Pt3Ni [P-6m2, no. 187], neutral platinum monovacancy (VPt) (next to 3 Ni and 9 Pt), 36-atom supercell by HISS => density of states within about 0.4 eV of the Fermi level 0.462 states/eV per atom, spin polarisation near the Fermi level -27.49 %, largest spin moment on one atom 1.524 μB
BaSrCu2Ge6 [Amm2, no. 38] by DFT (r2SCAN) => mean distance from Ba to its 18 nearest neighbours 3.457 Å
Cs4RhO4 [C2/m, no. 12] by DFT (PBEsol) => magnetic moment 0.3 μB per atom
TaW3SSe7 [Pm], neutral Se interstitial, 24-atom cell by r2SCAN+rVV10 (remark: doubtful: the cells may differ in a second way, such as a distortion that only some of them made, so their differences needn't come from the stated change) => largest shift of a host atom 1.057 Å
In3SbS6 [P21/m] by DFT (PBEsol) => elastic Debye temperature 228.7 K
Na3HS2O8 [P21/c, no. 14], phosphorus replacing oxygen (PO) (site 2 of 8), 1-in-32 replacement by DFT (r2SCAN) => net spin moment of the cell 1 μB, largest spin moment on one atom 0.126 μB
Ta3W4Mo2 [P-3m1, no. 164] by WC (remark: doubtful: it includes the strain energy of another functional's geometry) => formation energy -0.1 eV per atom
Nb4InC2P (11-20) [P-6m2, no. 187], film thickness 6.4 Å by HSEsol (remark: doubtful: it includes the strain energy of another functional's geometry) => surface energy 2.7 J/m²
Y2RuF2 (1 0 0) [I4/mmm, no. 139], film thickness 7.0 Å by vdW-DF-C09 (remark: doubtful) => work function 3.1 eV
RuPdZnGa (1 1 0) [F-43m, no. 216], film thickness 8.5 Å by DFT (r2SCAN) => mean distance to the nearest neighbour 2.559 Å, distance between the film's outermost nuclei 6.631 Å, shortest distance between two atoms 2.514 Å
Pd2GeO6, neutral oxygen monovacancy (VO) (next to 3 Pd) in a sheet, 27-atom supercell by hybrid DFT (HSE06) => height between the outermost atoms 1.985 Å, mean outward shift of the defect site's first shell of neighbours -0.031 Å, largest shift of a host atom 0.071 Å
hexagonal tungsten silicide [P6222, no. 180] by DFT (PBEsol) => formation energy -0.4 eV per atom; vs experiment: WSi2 (I4/mmm): formation enthalpy = -91.8 kJ/mol